DFT results

When Ru$_{3}$Ge [#194] is calculated with LDA, the ΔE$_{f}$ is 0.12 eV per atom.
When Ag$_{3}$La$_{3}$Si$_{2}$Ge [#189] is calculated with PET-OMat-S (machine-learned potential), the ΔE$_{f}$ is -0.56 eV per atom.
We ran PET-MAD-S 1.6 (machine-learned potential) on K2InBiI6 [R3] and found that its ΔE$_{f}$ is -1.14 eV per atom.
We ran HSE06 on Ga7AlAs2Sb6 [R3m] (remark: doubtful: it includes the strain energy of another functional's geometry) and found that its ΔE$_{f}$ is -0.29 eV per atom.
We ran RPA@r²SCAN on Sc3GaO [Pm-3m] and found that its ΔE$_{f}$ is -1.56 eV per atom.
We ran HSE06 on NiBaGe$_{2}$ [#166] (remark: doubtful: it includes the strain energy of another functional's geometry) and found that its ΔE$_{f}$ is -0.52 eV per atom.
We ran LDA on AgMn$_{3}$Ti$_{8}$ [#123] and found that its ΔE$_{f}$ is -0.17 eV per atom.
We ran SevenNet-0 (machine-learned potential) on Al$_{2}$Mo$_{5}$ [#166] and found that its ΔE$_{f}$ is -0.12 eV per atom.
When LiCu$_{3}$ [#221] is calculated with RPA@r²SCAN (remark: doubtful: it includes the strain energy of another functional's geometry), the ΔE$_{f}$ is -0.02 eV per atom.
When Au$_{2}$TaNb$_{2}$ [#139] is calculated with r²SCAN+SOC, the ΔE$_{f}$ is -0.20 eV per atom.
When Al$_{3}$Fe$_{3}$Mn$_{2}$ [#47] is calculated with r2SCAN, the ΔE$_{f}$ is -0.23 eV per atom.
When Cu$_{3}$Nb [#221] is calculated with r2SCAN (remark: doubtful), the ΔE$_{f}$ is 0.35 eV per atom.